DFT results

compound	space group	case	theory	result
CdZnTeSe	#160	-	r2SCAN	density 5.56 g/cm³; energy above competing phases 33 meV/atom; cohesive energy 2.51 eV/atom
CoBe₈Ga	#160	-	PBEsol	density 3.88 g/cm³; energy above competing phases 80 meV/atom; states at Fermi level 0.19 per eV per atom
HgCdIn₂	#123	-	r2SCAN	density 9.17 g/cm³; energy above competing phases 42 meV/atom; cohesive energy 1.55 eV/atom; states at Fermi level 0.45 per eV per atom
CoFe₂Te₃	#44	-	r2SCAN	density 5.56 g/cm³; energy above competing phases 192 meV/atom; cohesive energy 3.44 eV/atom
BiCuOTe	#129	-	r2SCAN	density 8.83 g/cm³; energy above competing phases 23 meV/atom; cohesive energy 3.41 eV/atom; states at Fermi level 0.02 per eV per atom
ZrIBr	#58	no spin	r2SCAN	density 5.59 g/cm³; cohesive energy 4.00 eV/atom
MnCo₅Ge₂	#123	-	r2SCAN	density 8.95 g/cm³; energy above competing phases 7 meV/atom; cohesive energy 4.48 eV/atom; states at Fermi level 0.34 per eV per atom
Ta6Si2O9N2	P-3m1	-	PBEsol	density 10.14 g/cm³; energy above competing phases 125 meV/atom; states at Fermi level 0.12 per eV per atom